Simulation summary

(11-20)-oriented BiSnPt2 surface (P-6m2), d_slab = 6.4 Å by DFT-HSE06 => work function 4.46 eV
Sn4AuPt2, thin film exposing the (0001) face, ~9 Å thick, indexed on the ordered crystal's axes by DFT-HSE06 => work function 3.94 eV